Simulation summary

compound; symmetry; method; V/N [Å³ per atom]
monoclinic Al₂Mn₇O₁₀; C2; r2SCAN+U; 13.1
triclinic V₇O₁₅; P1; r2SCAN+U; 14.3
tetragonal IrOs₃Hf₄; I4/mmm; DFT-r2SCAN; 17.1
monoclinic Co₂RbO₃; Cc; r2SCAN+U+rVV10; 14.2
cubic IrNiSc₂; Fm3̄m; DFT-r2SCAN; 16.2
monoclinic CoCsO₂; C2/c; DFT-r2SCAN; 19.1
Ca4AuHg3; P4/mmm; DFT-r2SCAN; 25.7
orthorhombic Zn₂NCl; Pna2₁; DFT-PBE; 17.9